formula, space group, system, method, remark, surface energy [J/m^2]
ScHf5C6, C2/m, "(010) surface, 14.7 Å film", HSE12s, doubtful: it includes the strain energy of another functional's geometry, 3.75
MnAgBr3, C2/m, "(010) face, 12.2 Å thick", MACE-MPA-0 (machine-learned potential), -, 0.08
ordered MoSi0.5Ge1.5, Cm, "(010) face, 6.5 Å thick", HSE06, doubtful: it includes the strain energy of another functional's geometry, 2.48
MnSrSb2, P4/nmm, "(101) face, 12.2 Å thick", LDA, not the ground state; doubtful: it includes the strain energy of another functional's geometry, 0.66
CoV10, C2/m, "(001) face, 11.1 Å thick", r²SCAN, -, 3.22
NiCo6Ti5, Immm, "(001) face, 17.8 Å thick", EAM (force field), -, 1.74
BiPtS, P213, "(001) face, 9.4 Å thick", MS-B86bl, doubtful: it includes the strain energy of another functional's geometry, 0.36
MoZrSi, Pnma, "(001) face, 12.3 Å thick", MACE-MPA-0 (machine-learned potential), -, 2.50
rhombohedral USrO4, -, "(11-20) face, 3.9 Å thick", PBEsol, -, 0.68
AlRuNbMg, F-43m, "(110) face, 17.7 Å thick", WC, doubtful: it includes the strain energy of another functional's geometry, 2.00
ScNaCs2H6, Fm-3m, "(110) face, 6.3 Å thick", PET-MAD-S 1.6 (machine-learned potential), -, 0.38
Cd4ZnS4Se, Imm2, "(010) surface, 6.1 Å film", r²SCAN, -, 0.48
ordered Mg0.25Zn0.75S0.75Se0.25, P3m1, "(11-20) face, 3.9 Å thick", PET-MAD-S 1.6+D3(BJ) (machine-learned potential), -, 0.56
HgPb2S3, C2/m, "(100) face, 18.0 Å thick", r2SCAN+SOC, -, 0.34
Sn2InAg, P4/mmm, "(110) face, 9.3 Å thick", HSE06, doubtful: it includes the strain energy of another functional's geometry, 0.38
LaRhPdSi2, I-4m2, "(100) surface, 8.3 Å film", AM05, doubtful: it includes the strain energy of another functional's geometry, 1.56